Computed values

compound & case & functional & remark & result \\
\hline
Ta_6 cluster on graphene & most stable cluster geometry obtained, surface reaction not included & rev-vdW-DF2 & the same calculation in r2SCAN+rVV10 missed its lab check & binding energy per atom against isolated adatoms (positive if bound) 3.78 eV; energy to detach one atom as an isolated adatom 4.62 eV; energy per atom relative to the bulk metal 2.82 eV; binding energy per atom against free atoms (positive if bound) 5.44 eV; energy to split into adsorbed clusters of 4 and 2 atoms 6.11 eV; energy to split into adsorbed clusters of 3 and 3 atoms 5.54 eV \\
Ir cluster with 5 atoms on a free-standing MoS2 single layer containing V_S at one in 16 top S sites & most stable cluster geometry obtained, surface reaction not included & rev-vdW-DF2 & the same calculation in r2SCAN+rVV10 missed its lab check; each separated part has a vacancy of its own; rests on an intact structure that is metastable against reacting with the surface & binding energy per atom against isolated adatoms (positive if bound) -0.09 eV; energy to detach one atom as an isolated adatom -0.79 eV; energy to split into adsorbed clusters of 3 and 2 atoms 0.46 eV \\
a 3-atom Co cluster on bare cubic TaN(100), distorted & lowest form found, unreacted with the surface & PBEsol & the same calculation in r2SCAN+rVV10 missed its lab check; a soft, vacancy-free slab, unlike the real crystal & binding energy per atom against isolated adatoms (positive if bound) 0.52 eV; energy to detach one atom as an isolated adatom 0.72 eV; energy per atom relative to the bulk metal 1.40 eV; binding energy per atom against free atoms (positive if bound) 4.42 eV \\
Ti_6 cluster on monolayer WSe2 & most stable cluster geometry obtained, surface reaction not included & rev-vdW-DF2 & the same calculation in r2SCAN+rVV10 missed its lab check; rests on an intact structure that is metastable against reacting with the surface & binding energy per atom against isolated adatoms (positive if bound) 1.77 eV; energy to detach one atom as an isolated adatom 2.38 eV; energy per atom relative to the bulk metal 1.84 eV; binding energy per atom against free atoms (positive if bound) 3.54 eV; energy to split into adsorbed clusters of 4 and 2 atoms 3.14 eV; energy to split into adsorbed clusters of 3 and 3 atoms 1.69 eV \\
3-atom Ni cluster supported on α-cristobalite SiO2(101) with a single-silanol density of 4.9 nm⁻² & most stable cluster geometry obtained, surface reaction not included & r²SCAN+rVV10 & this method missed its lab check; rests on an intact structure that is metastable against reacting with the surface; the flat form isn't level & binding energy per atom against isolated adatoms (positive if bound) 0.97 eV; energy per atom relative to the bulk metal 2.70 eV; binding energy per atom against free atoms (positive if bound) 2.15 eV \\
a 2-atom Mo cluster on β-Si3N4(0001) with 6.0 Si-H and 6.0 NH per nm² & lowest form found, including any reaction with the surface & PBEsol & the same calculation in r2SCAN+rVV10 missed its lab check; it reacts with the surface, and a lower structure may well be missing & binding energy per atom against isolated adatoms (positive if bound) 2.55 eV; energy per atom relative to the bulk metal 3.20 eV; binding energy per atom against free atoms (positive if bound) 3.92 eV \\
2-atom Ru cluster on bare NiSi(010), in the setting Pnma, whose b is the shortest axis & lowest energy found, reactions with the surface allowed & RPBE & the same calculation in r2SCAN+rVV10 missed its lab check; it reacts with the surface, and a lower structure may well be missing; the thin slab distorts; the surface is metastable, as it has a lower form & binding energy per atom against isolated adatoms (positive if bound) 0.01 eV; energy per atom relative to the bulk metal -0.37 eV; binding energy per atom against free atoms (positive if bound) 6.35 eV \\
Mo_2 on TiN(111) with the next N plane completely substituted by O & most stable cluster geometry obtained, surface reaction not included & RPBE & the same calculation in r2SCAN+rVV10 missed its lab check; an idealized termination & binding energy per atom against isolated adatoms (positive if bound) 0.13 eV; energy to detach one atom as an isolated adatom 0.26 eV; energy per atom relative to the bulk metal 3.01 eV; binding energy per atom against free atoms (positive if bound) 2.64 eV \\
2-atom Ta cluster adsorbed on Si(111) whose top Si atoms each carry one CH3 & most stable cluster geometry obtained, surface reaction not included & r²SCAN+rVV10 & this method missed its lab check; may include a change of the surface itself; rests on an intact structure that is metastable against reacting with the surface; a lower structure may have been missed & binding energy per atom against isolated adatoms (positive if bound) 2.22 eV; energy to detach one atom as an isolated adatom 4.44 eV \\
Ru_4 supported on hydroxylated α-Al2O3 (0001) with 15.3 bridging OH/nm² & most stable cluster geometry obtained, surface reaction not included & r²SCAN+rVV10 & this method missed its lab check; rests on an intact structure that is metastable against reacting with the surface & binding energy per atom against isolated adatoms (positive if bound) 2.13 eV; energy to detach one atom as an isolated adatom 3.03 eV \\
a 3-atom Mo cluster on Ta(110) & lowest form found, unreacted with the surface & r²SCAN+rVV10 & this method missed its lab check & binding energy per atom against isolated adatoms (positive if bound) 0.37 eV; energy to detach one atom as an isolated adatom 0.64 eV; energy per atom relative to the bulk metal 0.77 eV; binding energy per atom against free atoms (positive if bound) 5.22 eV \\
Cu(111)-supported Sb4 cluster & most stable cluster geometry obtained, surface reaction not included & RPBE & the same calculation in r2SCAN+rVV10 missed its lab check & binding energy per atom against isolated adatoms (positive if bound) 0.26 eV; energy to detach one atom as an isolated adatom 0.28 eV; binding energy per atom against free atoms (positive if bound) 2.85 eV; energy to split into adsorbed clusters of 2 and 2 atoms 0.49 eV \\
a 6-atom Cu cluster on bare AlN(10-10) & lowest form found, unreacted with the surface & r²SCAN+rVV10 & this method missed its lab check; the flat form isn't level & binding energy per atom against isolated adatoms (positive if bound) 0.77 eV; energy to detach one atom as an isolated adatom 1.03 eV; energy per atom relative to the bulk metal 0.87 eV; binding energy per atom against free atoms (positive if bound) 3.27 eV; energy to split into adsorbed clusters of 4 and 2 atoms 1.33 eV; energy to split into adsorbed clusters of 3 and 3 atoms 1.13 eV \\
a 5-atom Ir cluster on bare ZrN(100) & lowest form found, unreacted with the surface & r²SCAN+rVV10 & this method missed its lab check & binding energy per atom against isolated adatoms (positive if bound) 0.72 eV; energy to detach one atom as an isolated adatom 0.87 eV; energy per atom relative to the bulk metal 1.12 eV; binding energy per atom against free atoms (positive if bound) 6.46 eV; energy to split into adsorbed clusters of 3 and 2 atoms 1.63 eV \\
3-atom indium nucleus on the clean monoclinic HfO2(-111) surface & most stable cluster geometry obtained, surface reaction not included & rev-vdW-DF2 & the same calculation in r2SCAN+rVV10 missed its lab check & binding energy per atom against isolated adatoms (positive if bound) 0.40 eV; energy to detach one atom as an isolated adatom 0.65 eV; binding energy per atom against free atoms (positive if bound) 1.71 eV \\
3-atom copper nucleus on the clean monoclinic ZrO2(-111) surface & most stable cluster geometry obtained, surface reaction not included & rev-vdW-DF2 & the same calculation in r2SCAN+rVV10 missed its lab check & binding energy per atom against isolated adatoms (positive if bound) 0.88 eV; energy to detach one atom as an isolated adatom 0.84 eV; energy per atom relative to the bulk metal 1.47 eV; binding energy per atom against free atoms (positive if bound) 2.13 eV \\
W(110)-supported Pt3 cluster & most stable cluster geometry obtained, surface reaction not included & PBEsol & the same calculation in r2SCAN+rVV10 missed its lab check & binding energy per atom against isolated adatoms (positive if bound) 0.13 eV; energy to detach one atom as an isolated adatom 0.28 eV; energy per atom relative to the bulk metal -0.80 eV \\
Pt_6 cluster on Ru(0001) with a 1/4 ML (2×2) O overlayer in hcp hollow sites & most stable cluster geometry obtained, surface reaction not included & RPBE & the same calculation in r2SCAN+rVV10 missed its lab check; a larger cell may hold a lower, longer shape; rests on an intact structure that is metastable against reacting with the surface & binding energy per atom against isolated adatoms (positive if bound) 0.24 eV; energy to detach one atom as an isolated adatom 0.31 eV; energy per atom relative to the bulk metal 0.67 eV; binding energy per atom against free atoms (positive if bound) 4.16 eV; energy to split into adsorbed clusters of 4 and 2 atoms 0.37 eV; energy to split into adsorbed clusters of 3 and 3 atoms 0.29 eV \\
W_5 cluster on monolayer WS2 & most stable cluster geometry obtained, surface reaction not included & r²SCAN+rVV10 & this method missed its lab check; rests on an intact structure that is metastable against reacting with the surface & binding energy per atom against isolated adatoms (positive if bound) 3.18 eV; energy to detach one atom as an isolated adatom 4.03 eV; energy per atom relative to the bulk metal 3.75 eV; binding energy per atom against free atoms (positive if bound) 4.60 eV; energy to split into adsorbed clusters of 3 and 2 atoms 6.30 eV \\
Rh(111)-supported W6 cluster & most stable cluster geometry obtained, surface reaction not included & PBEsol & the same calculation in r2SCAN+rVV10 missed its lab check; a larger cell may hold a lower, longer shape & binding energy per atom against isolated adatoms (positive if bound) 0.48 eV; energy per atom relative to the bulk metal 1.39 eV; binding energy per atom against free atoms (positive if bound) 7.75 eV; energy to split into adsorbed clusters of 4 and 2 atoms 1.70 eV; energy to split into adsorbed clusters of 3 and 3 atoms 1.24 eV \\
a 6-atom Mo cluster on bare GaN(10-10) & lowest form found, unreacted with the surface & HSE06+D3(BJ)//r²SCAN+rVV10 & the same calculation in r2SCAN+rVV10 missed its lab check; a larger cell may hold a lower, longer shape; the program warned about an electronic state; the flat form isn't level & binding energy per atom against isolated adatoms (positive if bound) 1.47 eV; binding energy per atom against free atoms (positive if bound) 4.05 eV \\